| Compound | Symmetry | Case | Functional | Remark | Result |
|---|---|---|---|---|---|
| rubidium hexafluorobismuthate (RbBiF6) | R-3 | - | SevenNet-l3i5 (machine-learned potential) | - | E_f -2.26 eV per atom |
| melilite-type Sr2MnSi2O7 | - | V_O^{0} (site 1 of 3), 48-site supercell | PBEsol+DMFT | - | largest screened d-shell local moment in the paramagnetic phase 4.840 μB; largest instantaneous d-shell moment m_inst 4.856 μB |
| ZnInGa | P-1 | - | HSE06 | - | calculated bandgap energy 0.00 eV |
| Ta2NbMoB4 | Amm2 | V_B^{0} (site 3 of 3), 24-atom supercell, referenced to the pure elements | r2SCAN+SOC | doubtful: it includes the strain energy of another functional's geometry | defect formation enthalpy ΔH_f 2.18 eV |
| ScInCS | P2/m | - | PET-OMat-S (machine-learned potential) | - | Sc2CS–In2CS mixing energy (R-3m endmembers as reference) 38.74 meV/atom |
| Mg3Y2LuIr2Au | Amm2 | - | PET-MAD-S 1.6 (machine-learned potential) | - | E_f -0.73 eV per atom |
| NiNb2S6 | C2/m | Ni_i^{0}, 27-atom supercell, referenced to the pure elements | r2SCAN | doubtful: it includes the strain energy of another functional's geometry | defect formation enthalpy ΔH_f -0.27 eV |
| CoCu4 | - | (0001) film, about 10 Å thick ({111} on the underlying cubic axes) | MS-B86bl | - | WF 4.76 eV |
| W2S3Te | C2/m | - | rVV10 | - | K_0 53 GPa |
| La2Sc2Bi2P | I4/mmm | V_La^{0}, 35-site supercell | r2SCAN | - | average outward breathing displacement of the defect's nearest neighbours -0.021 Å; largest host-atom relaxation distance 0.275 Å |
| 1T-niobium ditelluride | - | - | r2SCAN+D3(BJ) | - | mean density of states in a window of roughly ±0.4 eV centred on E_F 0.558 states/eV per atom |
| NaRuBi2O6 | R3 | V_Bi^{0} (site 1 of 2), 30-site supercell | HSE06 | - | mean density of states in a window of roughly ±0.4 eV centred on E_F 0.365 states/eV per atom |
| VSn3S3Se5 | Pm | - | HSE06+D3(BJ) | doubtful: the run may have ended in a false, metastable or unconverged electronic or spin state | calculated bandgap energy 0.00 eV |
| Ti2CrRh | P4/mmm | Ti_Cr^{0}, 32-atom supercell, referenced to the pure elements | HSE06 | doubtful: it includes the strain energy of another functional's geometry | defect formation enthalpy ΔH_f -1.05 eV |
| In3Se2(10-11) surface | R-3m | 3.5 Å thin film | HSE06 | - | calculated bandgap energy 0.00 eV |
| RbZn4P3 | R-3m | V_P^{0} (4-fold site), 32-site supercell | HISS | - | calculated width of the largest electronic gap close to E_F 0.385 eV; calculated ε(lowest unoccupied) − ε(highest occupied) 0.000 eV |